At the HSE06 level, N on the O site in m-HfO<sub>2</sub> (charge +2, spin 1/2, on the O site with 3 Hf at a mean 2.08 Å, about C1 symmetry, nucleus: N with 1 O at 1.39 Å and 2 Hf at 2.14 to 2.24 Å, part of the defect and with the most spin) shows a nitrogen-14 hyperfine interaction tensor eigenvalue closest to zero of -5.35 MHz, a nitrogen-14 hyperfine interaction tensor eigenvalue with the middle absolute value of -7.70 MHz, a principal ¹⁴N hyperfine coupling constant of largest magnitude of 115 MHz and a core spin-polarisation contribution to the ¹⁴N Fermi contact term of -40.3 MHz. At the scalar-relativistic r²SCAN level, an isolated neutral Zn–Au atom pair (lowest-energy electronic solution found, interaction potential in units of the bare nucleus–nucleus Coulomb energy) (remark: not checked against measurements) shows a screening function φ(1.4 Å) of 0.00121, a screening function φ(1.5 Å) of 0.000788, a screening function φ(1.6 Å) of 0.000495, a screening function φ(1.8 Å) of 0.000149, a screening function φ(2 Å) of -1.19e-05 and a screening function φ(2.2 Å) of -7.81e-05. According to RPBE, S diffusion along the Σ5 (310)[001] symmetric tilt grain boundary in fcc Ag (remark: the same calculation in r2SCAN missed its lab check) has a substitutional S energy relative to the most stable S site there of 0.00 eV, an energy of the S_Ag–v_Ag pair above the most favourable S configuration there of 0.29 eV and an interstitial or interstitialcy S defect energy, with the most stable S state there as zero of 0.13 eV. According to r²SCAN+rVV10, perovskite-type SrTiO<sub>3</sub> in which lanthanum replaces 1 of the strontium atoms and aluminum replaces 1 of the titanium atoms in 4 formula units (lowest arrangement found, (111) film at +2% biaxial strain, space group P1, pseudocubic axes a ≤ b ≤ c) (remark: not checked against measurements; functionals disagree on how polar it is; for one orientation of the dopants; omits the quantum motion that keeps real SrTiO3 non-polar; includes local shifts around the defects) has an average Ti polar off-centering along a of 0.018 Å, a b component of the average Ti polar displacement of 0.044 Å and an average polar displacement of Ti along c of 0.005 Å. At the PBEsol level, oxygen-deficient Al-doped rutile TiO<sub>2</sub> (2 Ti-site Al and 1 O vacancy in 16 f.u.) (single-domain (100) thin film coherent with RuO<sub>2</sub>, at 0 K and constant strain, energetically preferred among sampled configurations, P1 structure, axes of the rutile parent cell) (remark: the same calculation in r2SCAN+rVV10 missed its lab check; the rutile cell can't hold a distortion that may lower it; the cell is polar, so this may be a frozen ferroelectric's response; undoped rutile TiO2 comes out much too soft) shows an effective out-of-plane k value over ±1 MV/cm of 71.6, an induced OOP polarization at 1 MV/cm (dielectrically stiffer sense) of 6.02 μC cm⁻² and a volumetric energy storage density (ESD) at 1 MV/cm across the film thickness in the stiffer bias polarity of 2.93 J/cm³. At the B2GP-PLYP-D3(BJ)//ωB97X-D3(BJ) level, gaseous NFBr2 (name: dibromofluoroamine) (remark: not checked against measurements) shows an adiabatic ionisation energy of 9.76 eV, a vertical electron affinity EA_v of 1.15 eV, an AEA (highly stretched anion) of 2.39 eV and a VDE at the anion's greatly elongated equilibrium geometry of 3.38 eV. According to r²SCAN+rVV10, MoO2Cl2 adsorbed on a full inhibitor layer of 3-hexyne (bound by hexyne → C6H9* + H*; 2.6 per nm²), less one molecule per cell, on bare C54-TiSi2(001) (1.57 nm² cell) (remark: not checked against measurements; the slab has a lower form) has an E<sub>ads</sub> of the molecule (negative = bound) of -4.72 eV. At the r²SCAN+rVV10//rev-vdW-DF2 level, the reaction MoOCl4* → MoCl4* + O* on Mo(110) precovered with 5.3 Cl per nm² (1.12 nm² cell) (remark: this method puts whole depositions too far uphill; the layer rearranges into a higher form than its reference, and a lower one may exist; it may split as it lands) shows a reaction energy relative to isolated adsorbed species, without coadsorbate interactions of -1.05 eV. At the r²SCAN+rVV10//rev-vdW-DF2 level, the Al/Ni-terminated NiAl(110) surface with adsorbed Al(N(CH<sub>3</sub>)<sub>2</sub>)2Cl (remark: the same calculation in rev-vdW-DF2 missed its lab check on binding energies) shows a ΔG of adsorption at 200 °C and a pressure of 10 Pa, harmonic adsorbate model of -1.29 eV, a ΔG of adsorption at 300 °C and a pressure of 10 Pa, harmonic adsorbate model of -0.97 eV and a ΔG of adsorption at 400 °C and a pressure of 10 Pa, harmonic adsorbate model of -0.65 eV. At the r²SCAN on r²SCAN+rVV10 geometries level, intact adsorbed MeOH on Si(100)-2×1 surface saturated with H–Si–Si–OH dimers, all oriented the same way within a row (0.85 nm⁻² coverage) shows a ΔE<sub>vac</sub> relative to the adsorbate-free surface of 0.16 eV. According to r²SCAN with HSE06 band edges, the Ru interstitial in cubic BN (remark: a lower state may be missing; an unsure finite-size correction; a charge may not be stable) has a 0–0 transition energy for hole capture starting from charge state +1 of 3.68 eV, a lattice relaxation energy for hole capture by the +1 charge state of 0.71 eV, an avg. phonon energy (h⁺ capture at q = +1) of 110 meV, a lower limit of the Huang-Rhys parameter for hole capture at q = +1 of 6.4, a classical energy barrier for hole capture by multiphonon emission at charge +1 of 3.11 eV and a FWHM at room temperature of the luminescence from hole capture by a centre of charge +1 of 0.67 eV. At the r²SCAN+rVV10 level, a C atom (bonded to O and 2 C; one of 4 alike) of gaseous bis(acetylacetonato)platinum (Pt(acac)2) (isolated molecule) shows a bond length d(C-O) of 1.28 Å, a shortest C–C bond length of 1.40 Å and a largest bonded C–C distance of 1.50 Å. According to r²SCAN+rVV10//rev-vdW-DF2, the cyclic adsorbate cyclo[CH<sub>2</sub>CHCHCHCHCH] on a Ru(10-15) slab (remark: the same calculation in rev-vdW-DF2 missed its lab check) has a reaction energy of formation from gaseous CH<sub>4</sub> and gaseous H<sub>2</sub> of 4.22 eV. At the rev-vdW-DF2//r²SCAN+rVV10 level, the reaction C3H9Si* + H2 → C3H10Si + H* at a full inhibitor layer of (dimethylamino)trimethylsilane (bound by SiMe3(NMe2) + H* → SiC3H9* + C2H7N; 3.4 per nm²) on amorphous TiO<sub>2</sub> with 4.1 OH/nm² (1.46 nm² supercell) (remark: r2SCAN+rVV10 missed its lab check on layers' densities and losses; one patch of a glass that a learned potential made) shows an E<sub>a</sub> from the adsorbed state of 2.10 eV, an E<sub>TS</sub> relative to the separated reactants of 2.01 eV, an energy change of reaction from isolated reactants to adsorbed products of 0.76 eV, a ΔE<sub>rxn</sub> (separated reactants → separated products) of 0.98 eV and a desorption energy E<sub>des</sub> of the gas-phase product of 0.23 eV. According to PBEsol, layer-ordered lanthanum-substituted ZrO<sub>2</sub> in the polar oIII phase (Pca2_1, 12.5 cat.% dopant filling consecutive cation planes in turn normal to a, compensated by V_O on 3.12% of the O sublattice) (unstrained Zr<sub>28</sub>La<sub>4</sub>O<sub>62</sub> supercell) (remark: not checked against measurements; a more distorted form of the stress-free polar phase is lower) has a unit-cell edge length a of 5.286 Å, a unit-cell edge b of 5.135 Å and a unit-cell parameter c of 5.136 Å. According to r2SCAN, an O atom (bonded to 3 Ga; 3.04 Å from the defect) at an O vacancy holding two H (charge +2; as one H on metal and a hydroxyl; the missing O was bonded to 3 Ga; nearest metals Ga at 2.0 Å, Ga at 2.2 Å, Ga at 2.6 Å, Ga at 3.2 Å and Ga at 3.4 Å) in amorphous In-Ga-O with In:Ga = 1:5 (remark: such values missed their lab check; a learned potential made the glass) has a ¹⁷O QCC (C_Q) of 5.30 MHz and an asymmetry parameter η of the electric field gradient tensor of 0.38. At the transition-state theory on r²SCAN+rVV10 level, the etch step (*N)SiF3 + COF2(g) → *N(COF) + SiF4(g) (COF2 breaking the last Si-N back bond; once the site has reacted with 2 HF) on amorphous Si3N4 with 4.3 F and 4.3 NH per nm² (at the Si that starts bonded to F at 1.57, F at 1.58, F at 1.58 and N at 1.67 Å, whose 1.67 Å bond breaks, 1.16 nm² cell) (remark: this method missed its lab check on barriers; its edge-sharing tetrahedra may be unusually reactive; one patch of a glass that a learned potential made; one site of one small amorphous model; the surface is metastable, as it has a lower form) shows a log10(r/s⁻¹) for barrier crossing per vacant site from the gas at 1 Torr and 25 °C of -26.8, a log10(r/s⁻¹) for barrier crossing per vacant site from the gas at 1 Torr and 250 °C of -15.3, a log10(r/s⁻¹) for barrier crossing per vacant site from the gas at 1 Torr and 600 °C of -9.0, a log10 of the elementary-step rate constant in s⁻¹ from the adsorbed state at T = 25 °C of -23.5, a log10 of the elementary-step rate constant in s⁻¹ from the adsorbed state at T = 250 °C of -9.2 and a log10 of the elementary-step rate constant in s⁻¹ from the adsorbed state at T = 600 °C of -1.6. According to RPBE//rev-vdW-DF2, the reaction CO2* → CO* + O* on Si-terminated TaSi2(10-12) has a transition-state energy referenced to the vapor-phase reactant of 0.53 eV. At the PBEsol ΔSCF on r²SCAN+rVV10 geometries level, an Al atom (bonded to 3 C, and to O of the surface) of intact adsorbed AlMe3 on OH-terminated α-quartz SiO<sub>2</sub>(0001) with 9.7 OH nm⁻² as geminal silanols (0.70 nm⁻² coverage) (remark: its lab check passed, but had no case like this; its calibration, in a metal, may not carry over) shows an E<sub>B</sub>(Al 2p3/2) (adsorbate-free surface E<sub>vac</sub> = 0, calibrated to one experimental line) of 77.81 eV. According to PBEsol + a Boltzmann size-effect model, tetragonal Nb<sub>3</sub>Be<sub>2</sub> (P4/mbm, #127) (single-crystalline, specularity parameter p = 0, average over crystal orientations) (remark: not checked against measurements; its bulk resistivity comes from a calculation that missed its lab check) has a line resistivity at 295 K (5 nm CD, aspect ratio 1) of 60.0 μΩ cm, a line resistivity at 295 K (10 nm CD, aspect ratio 1) of 50.3 μΩ cm, a line resistivity at 295 K (20 nm CD, aspect ratio 1) of 45.7 μΩ cm and a line resistivity at 295 K (50 nm CD, aspect ratio 1) of 43.1 μΩ cm. According to r²SCAN molecular dynamics, one impact of a neutral 35 eV Ar atom on free sheet of graphene (incident along the normal, on a line that passes 1.10 Å from C at the top and 1.11 Å from C at the top, slab at 0 K) (remark: one trajectory, not a mean) has a total kinetic energy of the atoms remaining at the end of the 182 fs trajectory of 14.26 eV, an increase in potential energy at the end of the 182 fs run of 15.65 eV and a total energy absorbed by the damping that represents the bulk at the final time of 182 fs of 3.59 eV. According to PBEsol, Sn at a substitutional site in fcc Pt (remark: this method missed its lab check) has a relaxation volume of 3.9 Å3, a slope of the defect formation energy versus biaxial strain in the (111) plane (tensile positive) of -55 meV/% and a formation energy change per unit tensile strain under [100] uniaxial stress of -12 meV/%. According to r²SCAN+rVV10, parallel two-layer InSe with the top layer sliding from BccB to CaaC over an AbbA bottom layer (biaxially strained by +1%, stacking written from the bottom layer up, anion sites capitalized) (remark: not checked against measurements) has an ideal interlayer shear strength of 311 MPa, a monolayer 2D elastic constant C11 of 56.5 N/m and a monolayer 2D elastic constant C12 of 15.6 N/m. According to RPBE//r²SCAN+rVV10, the reaction OH* + aniline → NHPh* + H2O (surface group's replacement) on hydroxylated MgO(111) whose bridging OH density is 13.1 nm⁻² (0.91 nm² surface cell) (remark: not checked against measurements; includes a rearrangement after desorption; the product isn't quite the equation's) has a desorption energy E<sub>des</sub> (gaseous product) of -0.72 eV.